Computed values

When the point defect Hg_Al in α-Al₂O₃ in R-3c (charge +1, spin 1, about C3 symmetry, nucleus: O with 4 Al at 1.86 to 1.98 Å, 4.74 Å from the atom with the most spin, mean of 3 alike) is calculated with HSE06, the oxygen-17 hyperfine interaction tensor eigenvalue closest to zero is -0.09 MHz, the ¹⁷O HFC principal value Aii (second largest in magnitude) is -0.11 MHz, the ¹⁷O HFC principal value Aii (greatest in magnitude) is -6.51 MHz and the core-polarisation term of the isotropic ¹⁷O HFCC is 1.70 MHz. When Ti on Hf's site next to Zr on Hf's site in HfO2 in Pca21 (charge -2, spin 1, about C1 symmetry, nucleus: O with 1 Zr at 2.04 Å and 2 Hf at 2.10 to 2.14 Å, 3.56 Å from the atom with the most spin) is calculated with HSE06 (remark: the electron may be partly the host's own), the oxygen-17 hyperfine interaction tensor eigenvalue closest to zero is -1.95 MHz, the ¹⁷O HFC principal value Aii (second largest in magnitude) is -2.05 MHz, the ¹⁷O HFC principal value Aii (greatest in magnitude) is -3.86 MHz and the core-polarisation term of the isotropic ¹⁷O HFCC is 0.32 MHz. When the (La_Zr–Y_Zr) defect complex in ordered Hf₀.₅Zr₀.₅O₂ in Pc (polar orthorhombic phase, Hf and Zr in alternate (001) planes, charge -1, spin 1/2, about C1 symmetry, nucleus: O with 1 Hf at 2.06 Å, 1 O at 2.12 Å, 1 Y at 2.23 Å and 1 La at 2.29 Å, with the most spin) is calculated with HSE06 (remark: this charge is never the stable one), the oxygen-17 hyperfine interaction tensor eigenvalue closest to zero is 30.5 MHz, the ¹⁷O HFC principal value Aii (second largest in magnitude) is 31.8 MHz, the ¹⁷O HFC principal value Aii (greatest in magnitude) is -238 MHz and the core-polarisation term of the isotropic ¹⁷O HFCC is 77.0 MHz.